Computed values

| Crystal | Space group | System | Method | Remark | Result |
|---|---|---|---|---|---|
| ordered W$_{0.5}$Mo$_{0.5}$Si$_2$ | - | (100)-oriented film, t$_{film}$ ≈ 8 Å, surface ∥ parent {001}_tet | PBEsol | - | a 3.198 Å; length of lattice vector b 6.396 Å; mean nearest-neighbour (NN) spacing 2.533 Å; geometric thickness (center to center of the outermost atoms) 6.308 Å |
| ordered Mg$_3$Sb$_{0.5}$P$_{0.5}$As | Fmm2, no. 42 | - | r²SCAN+D3(BJ) | doubtful: it includes the strain energy of another functional's geometry | excess enthalpy over a mechanical mixture of Pm Mg$_3$PAs and Pm Mg$_3$SbAs -2.615 meV per atom |